{"formula": "bismuthinite (Bi2S3)", "sg": "Pnma", "xc": "DFT-r2SCAN", "highest zone-centre vibration of the computed cell [cm⁻¹]": 305.1}
{"formula": "BiSbS3", "sg": "R3m", "case": "freestanding sheet, 3 layers", "xc": "DFT (LDA)", "remark": "doubtful", "ionization energy [eV]": 5.80}
{"formula": "h-BN-type MgO", "case": "(11-20) surface plane, 3.5 Å film", "experiment": "bulk MgO (rocksalt, Fm-3m): band gap = 7.5 eV (approximate value)", "xc": "HSE06@PBE", "calculated smallest direct gap [eV]": 4.545}
{"formula": "W2GeSi3", "case": "(010)-cut slab, about 12 Å thick ({110} on the underlying tetragonal axes), with Hf for the outermost Ge", "xc": "DFT-PBEsol", "work function [eV]": 4.22}
{"formula": "CuCoSi2", "sg": "Pmc21", "case": "(010) surface plane, 5.6 Å film", "xc": "AM05", "density of states within about 0.2 eV of the Fermi level [states/eV per atom]": 0.632}
{"formula": "InAg", "case": "(100)-cut slab, about 7 Å thick (on the ordered crystal's own axes), with Sn for the outermost In", "xc": "DFT-PBE", "density of states within about 0.2 eV of the Fermi level [states/eV per atom]": 0.578}
{"formula": "SnMg14Sb", "sg": "Amm2", "case": "neutral Sb antisite on the Mg site (Sb_Mg) (site 4 of 7), 32-atom cell, from the pure elements", "xc": "DFT-PBEsol", "remark": "doubtful", "formation energy [eV]": -0.33}
{"formula": "GaAlIn2O6", "sg": "Cm", "case": "neutral vacant O site (Va_O) (site 3 of 6), 30-atom cell, from the pure elements", "xc": "DFT-PBEsol", "formation energy [eV]": 5.28}
{"formula": "Sn2TeSe3", "sg": "C2/m", "xc": "PBE+D3(BJ)", "mean distance from Te to its 3 nearest neighbours [Å]": 2.942}
{"formula": "Sn2GeSiO8", "sg": "P2/m", "case": "neutral vacant Sn site (Va_Sn), 48-atom cell", "xc": "PBE+D3(BJ)", "remark": "doubtful: the moment doesn't fit the electron count, so bands are partly filled on this k-mesh", "calculated widest gap near the Fermi level [eV]": 1.533, "calculated gap between filled and empty levels [eV]": 0.000}
{"formula": "rutile MgF2", "sg": "P42/mnm", "case": "(101) surface, 5.2 Å film", "xc": "PET-MAD-S 1.6 (machine-learned potential)", "surface energy [J/m2]": 0.86}
{"formula": "CuCdF4", "sg": "I4/mcm", "case": "Ag replacing Cu (Ag_Cu), 1 in 4", "xc": "PBE+U", "remark": "doubtful: the cell isn't fully relaxed", "net spin moment of the cell [μB]": 2, "largest spin moment on one atom [μB]": 0.775}
{"formula": "HfTi2CN2", "sg": "I4/mmm", "case": "Se replacing C (Se_C), 1 in 5", "xc": "DFT-PBEsol", "substitution energy [eV]": 3.44}
{"formula": "SnCu4N4", "sg": "P-43m", "xc": "DFT-PBE", "bulk modulus [GPa]": 137}
{"formula": "In2TeSe", "sg": "P63mc", "case": "freestanding sheet, 1 layer", "xc": "PBEsol+D3", "formation energy [eV/atom]": -0.29}
{"formula": "NiSi2", "sg": "Fm-3m", "case": "(111) surface, 9.4 Å film", "xc": "DFT-PBE", "density of states within about 0.2 eV of the Fermi level [states/eV per atom]": 0.364}
{"formula": "RuMo2TiN2", "sg": "Imm2", "case": "(100) surface plane, 8.3 Å film", "xc": "r2SCAN+rVV10", "remark": "doubtful: it includes the strain energy of another functional's geometry", "surface energy [J/m2]": 2.14}
{"formula": "CdZnO2", "sg": "P4/mmm", "xc": "MACE-MPA-0 (machine-learned potential)", "energy of mixing from CdO and ZnO in the Fm-3m structure [meV/atom]": 99.75}
{"formula": "YNiAl", "sg": "P-62m", "case": "neutral Ni-on-Al antisite, 27-atom cell", "xc": "DFT-r2SCAN", "density of states within about 0.4 eV of the Fermi level [states/eV per atom]": 0.690}
{"formula": "SnSb2Se2Te2", "sg": "R3m", "case": "freestanding sheet, 1 layer", "xc": "LAK", "mean electron effective mass [m_e]": 0.72}
{"formula": "TiHfPb2O6", "sg": "Pmm2", "case": "F replacing O (F_O) (next to 1 Hf), 16.7% F", "xc": "DFT-PBE", "lattice constant a [Å]": 4.078, "lattice constant b [Å]": 8.224, "lattice constant c [Å]": 4.206, "mean distance from the doped site to its nearest neighbour [Å]": 2.062, "change in volume per atom [%]": 0.735}
{"formula": "Sn2GeSeTe2", "sg": "P3m1", "xc": "WC", "remark": "doubtful: it includes the strain energy of another functional's geometry", "formation energy [eV/atom]": -0.29}
{"formula": "Al8Nb3", "sg": "C2/m", "case": "(110) surface plane, 7.1 Å film", "xc": "PET-OMat-S (machine-learned potential)", "surface energy [J/m2]": 1.85}
{"formula": "NbAs2", "sg": "C2/m", "case": "(100) surface plane, 16.3 Å film", "xc": "DFT-PBE", "remark": "doubtful: it includes the strain energy of another functional's geometry", "surface energy [J/m2]": 1.43}